Task: estimate the PBEsol result for Ge₂BiSbTe₅ [Cm].
Answer: lowest Γ-point phonon frequency excluding acoustic modes (imaginary reported as negative) -45.02 cm⁻¹